DFT results

## reaction MoCp2Cl2* + Al* → MoCp2Cl* + AlCl* on Mo(110) precovered with 14.3 Al per nm², 1.75 nm² cell
harmonic transition-state theory on optB88-vdW//rev-vdW-DF2 results
remark: the same calculation in rev-vdW-DF2 missed its lab check on clean surfaces' barriers; the barrier may be too high, as the path starts above the reactants' lowest state; a lower path, on which other bonds change too, may exist; may be too fast, as any rise to the separated fragments isn't counted
log10 k$_{fwd}$ (s⁻¹ per site, unit coverages) at 200 °C: 3.0
log10 k$_{fwd}$ (s⁻¹ per site, unit coverages) at 300 °C: 4.3
log10 k$_{fwd}$ (s⁻¹ per site, unit coverages) at 400 °C: 5.2

## CH$_3$OH(ads) → CH$_3$O(ads) + H(ads) on Ru(10$\bar{1}$5) at a PhEt precoverage of 1.8 nm⁻², 1.69 nm² cell, PhEt: ethylbenzene
harmonic transition-state theory on RPBE//rev-vdW-DF2 results
remark: the reactant is unbound in this method, so this means little
log10 k$_f$(200 °C) in s⁻¹: 11.5
log10 k$_f$(300 °C) in s⁻¹: 11.7
log10 k$_f$(400 °C) in s⁻¹: 11.8

## IrF* dissociation to Ir* and F* on Ir(111) at a preadsorbed B coverage of 23.3 nm⁻², 1.03 nm² cell
harmonic transition-state theory on optB88-vdW//rev-vdW-DF2 results
remark: the same calculation in rev-vdW-DF2 missed its lab check on clean surfaces' barriers; the surface itself rearranges; the search may have missed a lower arrangement of the layer
log10 k$_f$(200 °C) in s⁻¹: -0.1
log10 k$_f$(300 °C) in s⁻¹: 2.1
log10 k$_f$(400 °C) in s⁻¹: 3.6
log10(k$_{rev}$/s⁻¹) at 300 °C, per site at unit coverages: -6.8

## Rh(acac)3(ads) → Rh(CH$_3$C(O)CHC(CH$_2$)O)(acac)2(ads) + H(ads) on CH$_3$-precovered Rh(211) (0.6 CH$_3$/nm²), 1.78 nm² cell, acac: acetylacetonate
harmonic transition-state theory on rev-vdW-DF2 results
remark: this method missed its lab check on clean surfaces' barriers; may be too fast, as any rise to the separated fragments isn't counted
log10 k$_f$(200 °C) in s⁻¹: 8.8
log10 k$_f$(300 °C) in s⁻¹: 9.3
log10 k$_f$(400 °C) in s⁻¹: 9.6